DFT results

- MgPdPt3 (P21/m): r2SCAN meta-GGA CIELAB lightness L* 84, color coordinate a* 0.00, CIELAB yellow-blue coordinate b* 2, CIE 1976 a,b chroma 2
- rock-salt lanthanum monoselenide (Fm-3m, #225): r²SCAN+rVV10 CIELAB lightness L* 58, color coordinate a* 1, CIELAB yellow-blue coordinate b* 13, CIE 1976 a,b chroma 13
- V7Al (Cmmm, #65): r2SCAN meta-GGA CIELAB lightness L* 78, color coordinate a* 3, CIELAB yellow-blue coordinate b* 0.00, CIE 1976 a,b chroma 3
- Zr4Ga2Al9Si (Pmmm, #47): r2SCAN meta-GGA CIELAB lightness L* 81, color coordinate a* -1, CIELAB yellow-blue coordinate b* 2, CIE 1976 a,b chroma 2
- ScAl7 (Fm-3m): r2SCAN meta-GGA CIELAB lightness L* 90, color coordinate a* 0.00, CIELAB yellow-blue coordinate b* 2, CIE 1976 a,b chroma 2
- Rb3Ag4Br9 (R-3m, #166): r²SCAN+rVV10 CIELAB lightness L* 21, color coordinate a* 0.00, CIELAB yellow-blue coordinate b* -11, CIE 1976 a,b chroma 11
- Zr3RuIr2Ga3 (P-62m): r2SCAN meta-GGA CIELAB lightness L* 75, color coordinate a* -4, CIELAB yellow-blue coordinate b* -2, CIE 1976 a,b chroma 4
- Nb2PdAl (P4/mmm, #123): r2SCAN meta-GGA CIELAB lightness L* 80, color coordinate a* 6, CIELAB yellow-blue coordinate b* -2, CIE 1976 a,b chroma 7
- La4RhIrAu2 (P2/m, #10): r2SCAN meta-GGA CIELAB lightness L* 77, color coordinate a* 7, CIELAB yellow-blue coordinate b* 10, CIE 1976 a,b chroma 13
- ZrBe (Cmcm): r2SCAN meta-GGA CIELAB lightness L* 75, color coordinate a* 1, CIELAB yellow-blue coordinate b* 5, CIE 1976 a,b chroma 5
- Cu3ZnGe (P-1): r2SCAN meta-GGA CIELAB lightness L* 87, color coordinate a* 0.00, CIELAB yellow-blue coordinate b* 5, CIE 1976 a,b chroma 5
- hafnium (P63/mmc, #194): r2SCAN meta-GGA CIELAB lightness L* 76, color coordinate a* 3, CIELAB yellow-blue coordinate b* 0.00, CIE 1976 a,b chroma 3